DFT results

Within LDA, calcium-doped tetragonal HfO₂ (space group P42/nmc) with Ca on 6.25% of its cation sites and compensating vacancies on 3.12% of its O sites (clamped to the polar phase's (001) plane at +2% biaxial strain, in its own lowest orientation, one quasi-random Hf30Ca2O62 cell) (remark: not checked against measurements; the tetragonal cell is distorted, and is tetragonal only on average) is found to have a mean optical permittivity of 4.99.
P42/nmc-phase Hf₀.₅Zr₀.₅O₂ (tetragonal) (clamped to the polar phase's (111) plane at +1% biaxial strain, in its own lowest orientation, one quasi-random Hf16Zr16O64 cell) was studied in LDA (remark: not checked against measurements), where its mean optical permittivity equals 5.38.
aluminum-doped tetragonal Hf₀.₅Zr₀.₅O₂ (space group P42/nmc) with Al on 12.5% of its cation sites and compensating vacancies on 3.12% of its O sites (stress-free, one quasi-random Hf14Zr14Al4O62 cell) was studied in r2SCAN (remark: not checked against measurements; the tetragonal cell is distorted, and is tetragonal only on average), where its mean optical permittivity equals 4.67.
polar orthorhombic (Pca21) ZrO2 with Sc on 3.12% of the cation sites and Cl on 1.56% of the anion sites (stress-free, one quasi-random Zr31ScO63Cl cell) was studied in HSE06 (remark: not checked against measurements), where its mean optical permittivity equals 4.70.
polar orthorhombic (Pca21) ZrO₂ with Ba on 6.25% of the cation sites and W on 6.25% of the cation sites (stress-free, one quasi-random Zr28Ba2W2O64 cell) was studied in r2SCAN+rVV10 (remark: not checked against measurements), where its mean optical permittivity equals 5.08.
lanthanum-doped tetragonal Hf₀.₅Zr₀.₅O₂ (space group P42/nmc) with La on 6.25% of its cation sites and compensating vacancies on 1.56% of its O sites (stress-free, one quasi-random Hf15Zr15La2O63 cell) was studied in PBEsol (remark: not checked against measurements; the tetragonal cell is distorted, and is tetragonal only on average), where its mean optical permittivity equals 5.30.
Within PBEsol, Hf₀.₅Zr₀.₅O₂, tetragonal, S.G. P42/nmc, cation sites 3.12% Lu and 3.12% Ta (stress-free, one quasi-random Hf15Zr15LuTaO64 cell) (remark: not checked against measurements) is found to have a mean optical permittivity of 5.38.
tetragonal P42/nmc HfO₂ with Sn substituting 6.25% of the cations (clamped to the polar phase's (111) plane at -2% biaxial strain, in its own lowest orientation, one quasi-random Hf30Sn2O64 cell) was studied in PBEsol (remark: not checked against measurements; the tetragonal cell is distorted, and is tetragonal only on average), where its mean optical permittivity equals 5.01.
monoclinic (P21/c) HfO2 with C on 12.5% of the cation sites (stress-free, one quasi-random Hf28C4O64 cell) was studied in PBEsol (remark: not checked against measurements), where its mean optical permittivity equals 4.60.
Within LDA, monoclinic (P21/c) ZrO2 with La on 12.5% of the cation sites and compensating vacancies on 3.12% of the O sites, with the dopants filling adjacent cation planes in turn, normal to the polar phase's a axis (stress-free, Zr28La4O62 cell) (remark: not checked against measurements) is found to have a mean optical permittivity of 5.21.
aluminum-doped tetragonal Hf₀.₅Zr₀.₅O₂ (space group P42/nmc) with Al on 6.25% of its cation sites and compensating vacancies on 1.56% of its O sites (stress-free, one quasi-random Hf15Zr15Al2O63 cell) was studied in r2SCAN (remark: not checked against measurements; the tetragonal cell is distorted, and is tetragonal only on average; the cell is held, and may deform if free; the atoms moved further after the cell was relaxed, which leaves some stress), where its mean optical permittivity equals 4.75.
Within PBEsol, monoclinic (P21/c) HfO₂ with Gd on 3.12% of cation sites and F on 1.56% of anion sites (stress-free, one quasi-random Hf31GdO63F cell) (remark: not checked against measurements) is found to have a mean optical permittivity of 4.90.